First-principles data

| Formula | Case | Theory | Remark | Log10 of the uptake rate on Co(0001) over that on SiO2 (150 °C) |
|---|---|---|---|---|
| clean Co(0001) compared with amorphous SiO₂ with an OH density of 4.1 nm⁻² | initial uptake of tricarbonyl(trimethylenemethane)ruthenium after the inhibitor aniline (100 Pa; a layer with a one-molecule gap in each cell wherever it stays), precursor pressure at the surface 10 Pa | transition-state theory on r2SCAN+rVV10 (no better than guessing on published processes) | this method missed its lab check on sticking probabilities; first steps on ideal surfaces, not a film's selectivity; one patch of a glass that a learned potential made; the reference surface relaxed to a lower form; the slab has a lower form; this approach missed its lab check on selectivity; uptake on Co(0001) is rough | 7.6 |